Calculated properties

Compound; Symmetry; System; Method; Remark; Result; experimental value
MgNi2Cu3; C2/m, #12; Zn on the Cu site (ZnCu), 1 out of 18; SevenNet-l3i5 (machine-learned potential); -; substitution energy -0.25 eV; -
Pb3CdSeTe3(010) surface; Amm2, #38; 8.8 Å slab; HISS; -; calculated smallest direct gap 1.758 eV; -
Te2As2S; R-3m, #166; 2D slab, thickness 1 layer; vdW-DF-cx; -; electron affinity 4.08 eV; -
Ir5Rh4(001) surface; Immm, #71; 5.7 Å slab; r2SCAN; -; work function 5.26 eV; -
CuAlSeTe; Cc; -; MACE-MPA-0+D3(BJ) (machine-learned potential); without LO-TO splitting; highest zone-center phonon frequency 335 cm-1; -
Bi2SbTe(11-20) surface; R-3m, #166; 13.8 Å slab; HSE06; -; work function 4.06 eV; -
In3N2As; Cm, #8; -; HSE06; -; density of states within about 0.4 eV of the Fermi level 0.054 states/eV per atom; -
TiPo; P63/mmc; -; LDA; -; formation energy -0.25 eV/atom; -
Ba2CuAu3P8; C2, #5; -; PBEsol+U; doubtful: it includes the strain energy of another functional's geometry; energy of mixing from BaAu2P4 and BaCu2P4 in the Fddd structure 0.874 meV/atom; -
PdAuAgIn; I-4m2, #119; Cd on the Pd site (CdPd), x_Cd = 12.5%; PBEsol; -; density of states within about 0.4 eV of the Fermi level 0.350 states/eV per atom; -
MgO; P63mc; (10-10) surface, 11.3 Å film; MACE-MPA-0 (machine-learned potential); -; surface energy 1.40 J/m2; MgO (Fm-3m): mean surface energy = 1.2 J/m² (approximate experimental value)
Ca3ZrPd4; P4/mmm; -; MACE-MPA-0 (machine-learned potential); -; bulk modulus 63 GPa; -
SrPtCuAl5; Imm2, #44; -; HSE06; -; density of states within about 0.4 eV of the Fermi level 0.236 states/eV per atom; -
VTa2Si2; P4/mbm, #127; -; LAK; -; calculated band gap 0.00 eV; -
CaAl2Te4; Cccm, #66; Ge on the Al site (GeAl), 1 out of 12; PBEsol+D3; doubtful; calculated widest gap near the Fermi level 0.668 eV; -
TiAl(10-11) surface; R-3m, #166; 10.0 Å slab; HISS; -; density of states within about 0.2 eV of the Fermi level 0.557 states/eV per atom; -
K3Na3AsP2H3; R3, #146; -; r2SCAN; -; volume 23.4 Å³/atom; -
Hf5TaC6; -; (010) film, about 15 Å thick ({110} on the underlying cubic axes), with Si for the outermost C; PBEsol; -; density of states within about 0.2 eV of the Fermi level 0.333 states/eV per atom; -
In6TeS2Se3; Cm, #8; 2D slab, 2 monolayers; HSE06+D3(BJ); doubtful; ionization energy 5.99 eV; -
IrRh3(110) surface; Pmmm, #47; 10.9 Å slab; HSE06; -; calculated band gap 0.00 eV; -
Ca4Ga2Al(0001) surface; R-3m, #166; 16.7 Å slab; MS0; doubtful: it includes the strain energy of another functional's geometry; surface energy 0.44 J/m2; -
BiBr; P-1; -; r2SCAN+D3(BJ); -; "lattice constant a 4.247 Å; lattice constant b 7.084 Å; lattice constant c 19.59 Å"; -
NiAs-type ScTe; P63/mmc; Mg substituting for Sc, 12.5% Mg; r2SCAN; -; density of states within about 0.4 eV of the Fermi level 0.660 states/eV per atom; -
Na4AgI5; R-3m, #166; -; HSE06; -; "lattice constant a 4.539 Å; lattice constant c 55.53 Å; density 4.195 g/cm³; mean distance to the nearest neighbour 3.195 Å; shortest distance between two atoms 3.115 Å"; -
ZrNbFe2P2; Pmn21; -; SCAN; -; density of states within about 0.4 eV of the Fermi level 0.577 states/eV per atom; -
ordered In0.25Ga0.75Se0.75S0.25; -; Zn on the Ga site (ZnGa) (next to 1 In, 1 S and 2 Se) in a sheet, 1 out of 12; HSE06; -; substitution energy 0.74 eV; -
PbRuTeO6(11-20) surface; P312, #149; 7.9 Å slab; PBEsol; -; net magnetic moment 0.07 μB/atom; -
Nb6WIr; Amm2, #38; Ti on the Nb site (TiNb) (site 1 of 4), 1 out of 24; vdW-DF-cx; -; density of states within about 0.4 eV of the Fermi level 0.758 states/eV per atom; -
Co2Pd2Ni; I4mm, #107; -; PBEsol; -; bulk modulus 219 GPa; -
RbAgS3; C2/c, #15; -; LDA; -; mean electron effective mass 0.32 m_e; -
PtS; P42/m, #84; Cr on the Pt site (CrPt) (site 3 of 3), 1 out of 16; HSE06; -; "calculated widest gap near the Fermi level 1.368 eV; calculated gap between filled and empty levels 1.368 eV; net spin moment of the cell 4 μB; largest spin moment on one atom 3.562 μB"; undoped PtS (P42/mmc): band gap = 0.64 eV (thermal gap)
BaZn2Sb2(10-11) surface; P-3m1, #164; 10.5 Å slab; r2SCAN+SOC; -; electron affinity 3.22 eV; -